Calculated properties

Mg2SbCl (space group R3m) by MACE-MPA-0 (machine-learned potential) (remark: without LO-TO splitting) -> highest phonon wavenumber at q = 0 (without LO–TO splitting) 255 cm-1